DFT results

| crystal | symmetry | case | functional | result |
|---|---|---|---|---|
| ZrGaAl2 | P4/mmm | Hf substituting for Zr, 1 in 8 | PBEsol | substitution energy 0.42 eV |
| CoPt2Ni9 | No. 164 | - | r2SCAN | Poisson's ratio (Voigt–Reuss–Hill average) 0.292; longitudinal sound speed in the polycrystalline material 5.463 km/s; polycrystalline shear wave velocity 2.962 km/s; Debye temperature from elastic constants 435.3 K |